compound; case; method; remark; bulk modulus (Voigt–Reuss–Hill average) [GPa]; Hill average of the shear modulus, μH [GPa]
cation-anion co-doped m-HfO2 (P21/c), Y on 6.25% of cation sites, F on 3.12% of anion sites; unstressed, disorder represented by a single Hf30Y2O62F2 quasirandom cell; r2SCAN+rVV10; not checked against measurements; 191; 99
polar Pca2₁ phase of ZrO2 with 18.8 cat.% Ce; unstressed, disorder represented by a single Zr26Ce6O64 quasirandom cell; DFT (LDA); not checked against measurements; 228; 93
Sc-doped m-ZrO2 (P21/c), 6.25 cat% Sc, with 1.56% compensating O vacancies; unstressed, disorder represented by a single Zr30Sc2O63 quasirandom cell; r2SCAN+rVV10; not checked against measurements; 182; 90
tetragonal ZrO2:Ce (P42/nmc, Ce at 9.38% of cations); unstressed, disorder represented by a single Zr29Ce3O64 quasirandom cell; r2SCAN+rVV10; not checked against measurements; 190; 75
Al,V-codoped polar orthorhombic HfO2 (Pca2₁) with 6.25% Al and 6.25% V on the cation sites; unstressed, disorder represented by a single Hf28Al2V2O64 quasirandom cell; DFT (r2SCAN); "not checked against measurements; uncertain, as one strain is very soft"; 144; 68
polar orthorhombic (space group No. 29) Hf0.5Zr0.5O2 co-substituted with Al (3.12% of cation sites) and Sc (3.12% of cation sites) plus compensating O-site vacancies (1.56% of O sites); unstressed, disorder represented by a single Hf15Zr15AlScO63 quasirandom cell; r2SCAN+rVV10; not checked against measurements; 208; 104
polar Pca2₁ ZrO2 with cation-site Nb and anion-site N fractions of 12.5% and 6.25% respectively; unstressed, disorder represented by a single Zr28Nb4O60N4 quasirandom cell; DFT (PBEsol); not checked against measurements; 209; 104
calcium-doped HfO2 in the polar Pca2_1 phase, Ca on 3.12% of cation sites with compensating V_O on 1.56% of O sites; unstressed, disorder represented by a single Hf31CaO63 quasirandom cell; DFT (LDA); not checked against measurements; 232; 112
polar Pca2₁ phase of ZrO2 with 6.25 cat.% La and compensating vacancies on 1.56% of O sites, the La filling adjacent cation planes perpendicular to b in turn; Zr30La2O63 cell at its equilibrium lattice parameters; DFT (r2SCAN); not checked against measurements; 189; 95
Te-doped monoclinic Hf0.5Zr0.5O2 (P21/c) with 3.12% of cation sites substituted; unstressed, disorder represented by a single Zr16Hf15TeO64 quasirandom cell; r2SCAN+rVV10; not checked against measurements; 185; 96
polar orthorhombic (Pca21) ZrO2 with S on 3.12% of the anion sites; Zr32O62S2 cell at its equilibrium lattice parameters; DFT (r2SCAN); not checked against measurements; 195; 98
Ga-doped m-Hf0.5Zr0.5O2 (P21/c), 6.25 cat% Ga, with 1.56% compensating O vacancies; unstressed, disorder represented by a single Hf15Zr15Ga2O63 quasirandom cell; r2SCAN+rVV10; not checked against measurements; 181; 89
strontium-doped HfO2 in the polar Pca2_1 phase, Sr on 6.25% of cation sites with compensating V_O on 3.12% of O sites; unstressed, disorder represented by a single Hf30Sr2O62 quasirandom cell; DFT (r2SCAN); not checked against measurements; 197; 101
La,Ta-codoped polar orthorhombic Hf0.5Zr0.5O2 (Pca2₁) with 3.12% La and 3.12% Ta on the cation sites; unstressed, disorder represented by a single Hf15Zr15LaTaO64 quasirandom cell; hybrid DFT (HSE06); not checked against measurements; 204; 108
polar orthorhombic (Pca21) Hf0.5Zr0.5O2 with Al on 6.25% of the cation sites, compensating vacancies on 1.56% of the O sites and uncompensated vacancies on 3.12% of the O sites; stress-free, one quasi-random Hf15Zr15Al2O61 cell; r2SCAN+rVV10; "not checked against measurements; uncertain, as one strain is very soft"; 201; 95
aluminum-doped ZrO2 in the polar Pca2_1 phase, Al on 6.25% of cation sites with compensating V_O on 1.56% of O sites; unstressed, disorder represented by a single Zr30Al2O63 quasirandom cell; r2SCAN+rVV10; not checked against measurements; 198; 86
orthorhombic (oIII, Pca2_1) Hf0.75Zr0.25O2 with 4.69% of its oxygen sites left vacant without charge compensation; unstressed, disorder represented by a single Hf24Zr8O61 quasirandom cell; DFT (r2SCAN); not checked against measurements; 209; 108
polar Pca2₁ phase of ZrO2 with 6.25 cat.% Sr and compensating vacancies on 3.12% of O sites, the Sr filling adjacent cation planes perpendicular to b in turn; Zr30Sr2O62 cell at its equilibrium lattice parameters; r2SCAN+rVV10; not checked against measurements; 193; 93
polar orthorhombic (Pca21) HfO2 with In on 12.5% of the cation sites and compensating vacancies on 3.12% of the O sites; stress-free, one quasi-random Hf28In4O62 cell; hybrid DFT (HSE06); not checked against measurements; 200; 98
Dy-doped m-ZrO2 (P21/c), 12.5 cat% Dy, with 3.12% compensating O vacancies; unstressed, disorder represented by a single Zr28Dy4O62 quasirandom cell; r2SCAN+rVV10; not checked against measurements; 179; 84
polar Pca2₁ phase of ZrO2 with 6.25 cat.% Si; unstressed, disorder represented by a single Zr30Si2O64 quasirandom cell; DFT (PBEsol); "not checked against measurements; uncertain, as one strain is very soft"; 184; 74
scandium-doped ZrO2 in the polar Pca2_1 phase, Sc on 12.5% of cation sites with compensating V_O on 3.12% of O sites; unstressed, disorder represented by a single Zr28Sc4O62 quasirandom cell; DFT (r2SCAN); "not checked against measurements; the polar phase is strongly distorted"; 196; 83
polar orthorhombic (Pca21) ZrO2 with Tm on 18.8% of the cation sites and compensating vacancies on 4.69% of the O sites; stress-free, one quasi-random Zr26Tm6O61 cell; DFT (LDA); "not checked against measurements; the polar phase is strongly distorted"; 210; 85
polar orthorhombic (Pca21) HfO2 with Ce on 3.12% of the cation sites; stress-free, one quasi-random Hf31CeO64 cell; DFT (PBEsol); not checked against measurements; 219; 111